DFT results

BaY₂ZnO₅ [No. 62]; DFT (r2SCAN); formation energy -3.2 eV atom⁻¹
Cu8GeS6 [Pna21]; r²SCANh; formation energy -0.3 eV atom⁻¹ [measured: Cu8GeS6 (α, Pmn21): formation enthalpy -425.9 kJ/mol (298 K, EMF)]
Bi₄Te₃Se₃ [No. 160]; r²SCAN+rVV10; formation energy -0.4 eV atom⁻¹
Sc₇In₃N₂ [No. 139]; DFT (r2SCAN); formation energy -1.1 eV atom⁻¹
Pb2PtO6 [Pnnm]; DFT (r2SCAN); formation energy -0.9 eV atom⁻¹
BaCu2GeSe4 [P3121]; r²SCANh; formation energy -0.9 eV atom⁻¹
NiAs-type scandium monotelluride; DFT (PBEsol); formation energy -1.2 eV atom⁻¹
BaMgTe₂ [No. 62]; DFT (r2SCAN); formation energy -1.5 eV atom⁻¹
Ni₂CuB [No. 12]; DFT (r2SCAN); formation energy -0.2 eV atom⁻¹
Gd2TiO5 [Pnma]; r²SCAN+U; formation energy -3.7 eV atom⁻¹
Cu₂Cd₃(AsO₄)₄ [No. 1]; r²SCAN+U; formation energy -1.2 eV atom⁻¹
Cd₃CrO₆ [No. 2]; r²SCAN+rVV10; formation energy -1.5 eV atom⁻¹